DFT results

Calculations on the etch step (*Si)2(*SiCl)SiCl + Cl(g) → (*Si)(*SiCl)SiCl2 + *Si• (Cl• breaking the Si-Si back bond) on dimer-reconstructed Si(100)-(2×1) surface with each dimer atom capped by one Cl (1.18 nm² cell) with r2SCAN+rVV10 (remark: its electronic state is in doubt; other bonds change too) yield a length of the newly formed Si-Cl bond in the product of 2.08 Å.